stannic oxide (P6222) was studied in DFT (LDA), where its density equals 3.759 g/cm³, its mean distance to the nearest neighbour equals 1.920 Å, its lattice constant a equals 5.928 Å, its lattice constant c equals 6.564 Å and its mean distance from the Sn site to its 4 nearest neighbours equals 1.920 Å. As measured, SnO2 (cassiterite, P42/mnm) has a density of 6.95 g/cm³ (single crystal).
Within DFT-r2SCAN, cesium hexafluorogermanate (Fm-3m) is found to have a density of 4.144 g/cm³, a mean distance to the nearest neighbour of 2.118 Å, a lattice constant a of 8.984 Å and a mean distance from the Ge site to its 6 nearest neighbours of 1.807 Å. In experiments on Cs2GeF6 (Fm-3m), the density is 4.1 g/cm³ (I1_1) and a = 9.021 Å (I1_1).
MoSi2-type Ti2Pd (I4/mmm) was studied in rev-vdW-DF2, where its density equals 7.077 g/cm³, its mean distance to the nearest neighbour equals 2.728 Å, its lattice constant a equals 3.098 Å, its lattice constant c equals 9.884 Å and its mean distance from the Ti site to its 4 nearest neighbours equals 2.728 Å. Experimentally, it has a = 3.096, c = 10.104 Å (C11b).
CGa2O (P-6m2) was studied in DFT-PBE, where its density equals 5.771 g/cm³, its mean distance to the nearest neighbour equals 2.037 Å, its lattice constant a equals 3.528 Å, its lattice constant c equals 4.470 Å and its mean distance from the Ga site to its 5 nearest neighbours equals 2.116 Å.
Within DFT-PBE, CdDyO6SbSr (F-43m) is found to have a density of 6.643 g/cm³, a mean distance to the nearest neighbour of 2.201 Å, a lattice constant a of 8.341 Å and a mean distance from the Cd site to its 12 nearest neighbours of 2.950 Å.
Within DFT-PBEsol, ordered Zn0.875Hg0.125Se0.75Te0.25 (Amm2) is found to have a density of 5.894 g/cm³, a mean distance to the nearest neighbour of 2.473 Å, a lattice constant a of 4.104 Å, a lattice constant b of 16.40 Å, a lattice constant c of 11.62 Å and a mean distance from the Zn site to its 4 nearest neighbours of 2.497 Å.
ZnSe (P6422) was studied in DFT-PBE, where its density equals 5.614 g/cm³, its mean distance to the nearest neighbour equals 2.523 Å, its lattice constant a equals 4.020 Å, its lattice constant c equals 9.150 Å and its mean distance from the Se site to its 4 nearest neighbours equals 2.523 Å. As measured, ZnSe (zincblende, F-43m) has a density of 5.27 g/cm³.
rock-salt ZnTe (Fm-3m) was studied in DFT-PBEsol, where its density equals 7.080 g/cm³, its mean distance to the nearest neighbour equals 2.829 Å, its lattice constant a equals 5.657 Å and its mean distance from the Zn site to its 6 nearest neighbours equals 2.829 Å. In the lab, ZnTe (zincblende, F-43m) shows a density of 5.636 g/cm³.
Within DFT-r2SCAN, Ba2CoMoO6 (Fm-3m) (-1% biaxial strain in the (001) plane) (remark: doubtful: the cells may differ in a second way, such as a distortion that only some of them made, so their differences needn't come from the stated change) is found to have a density of 6.617 g/cm³, a mean distance to the nearest neighbour of 2.123 Å, a shortest distance from Mo to its first shell of neighbours of 1.930 Å, a longest distance from Mo to its first shell of neighbours of 1.934 Å and a strain normal to the (001) plane of 2.913 %.
Within DFT-PBEsol, Co7Ta (P4/mmm) is found to have a density of 11.11 g/cm³, a mean distance to the nearest neighbour of 2.447 Å, a lattice constant a of 3.540 Å, a lattice constant c of 7.078 Å and a mean distance from the Ta site to its 12 nearest neighbours of 2.554 Å.
CsGeI3 (Pnma) was studied in DFT-r2SCAN, where its density equals 4.619 g/cm³, its mean distance to the nearest neighbour equals 3.125 Å, its lattice constant a equals 10.63 Å, its lattice constant b equals 4.517 Å, its lattice constant c equals 17.56 Å and its shortest distance from Cs to another atom equals 3.861 Å.
AlGa3Sb5Tl (R3m) was studied in DFT-r2SCAN, where its density equals 5.691 g/cm³, its mean distance to the nearest neighbour equals 2.681 Å, its lattice constant a equals 4.419 Å, its lattice constant c equals 54.31 Å and its mean distance from the Sb site to its 4 nearest neighbours equals 2.711 Å.
MnGa4 (Im-3m) (-1.2% biaxial strain in the (001) plane) was studied in DFT-PBEsol, where its density equals 6.638 g/cm³, its mean distance to the nearest neighbour equals 2.385 Å, its shortest distance from Mn to its first shell of neighbours equals 2.385 Å, its longest distance from Mn to its first shell of neighbours equals 2.385 Å and its strain normal to the (001) plane equals 0.884 %.
Within DFT-PBEsol, Au2CdCl6Mn (R3) is found to have a density of 5.567 g/cm³, a lattice constant a of 6.615 Å and a mean distance from the Au site to its first shell of neighbours of 2.789 Å.
Within DFT-PBE, B3N2P (Imm2) is found to have a density of 3.254 g/cm³, a mean distance to the nearest neighbour of 1.648 Å, a lattice constant a of 2.791 Å, a lattice constant b of 8.440 Å, a lattice constant c of 3.961 Å and a mean distance from the P site to its 4 nearest neighbours of 1.888 Å.
Within DFT-PBEsol, cesium sodium indium chloride (Fm-3m) (under biaxial strain of -1.6% in the (001) plane) is found to have a density of 3.626 g/cm³, a mean distance to the nearest neighbour of 2.751 Å, a shortest distance from Cl to its first shell of neighbours of 2.496 Å, a longest distance from Cl to its first shell of neighbours of 2.768 Å and a strain normal to the (001) plane of 0.865 %.